Calculated properties

With r2SCAN+rVV10, we obtain for the ligand transfer O* + CH3COCl → O-CO(CH3)* + Cl*, which hands Cl to a top Si atom (originally bonded to 4 O) on amorphous SiO2 with 1.4 free OH groups per square nanometre (1.45 nm² cell) (remark: not checked against measurements; a higher saddle may lie on the way; a lower path may exist; one patch of a glass that a learned potential made; the barrier may be largely the molecule's release from another site; the site is in a strained three-membered ring; the surface is metastable, as it has a lower form) an activation energy from the adsorbed state of 1.69 eV, an E_TS relative to the separated reactants of 0.73 eV and an energy barrier for the back reaction of 2.29 eV.